compound & case & theory & remark & relative energy ΔE referenced to 0.625 perovskite SrTiO3 and 0.375 perovskite BaTiO3 [meV per formula unit] \\
\hline
SrTiO3 (perovskite, 8 f.u. cell, 3 Ba in place of Sr) & a single unstressed quasi-random cell & r2SCAN+rVV10 & not checked against measurements & 16.3 \\